Task: estimate the TPSSh result for RbGeSbI6 in P312.
Answer: computed minimum direct energy gap 3.061 eV

Q: What does SevenNet-l3i5 (machine-learned potential) give for ZnCaSe2 in R-3m (remark: without LO-TO splitting)?
A: The highest phonon wavenumber at q = 0 (without LO–TO splitting) is 213 1/cm.

Q: What does PBEsol give for Mg2CaH6 in P4/mmm?
A: The hole eff. mass (directional harmonic avg.) is 0.530 m₀, the Voigt–Reuss–Hill shear modulus is 24.23 GPa, the E_Hill is 61.62 GPa, the c11 is 88.35 GPa and the c12 is 7.60 GPa.

Task: estimate the HSE06 result for MoZnSrBaO6 in F-43m.
Answer: average volume per atom 12.9 Å³/atom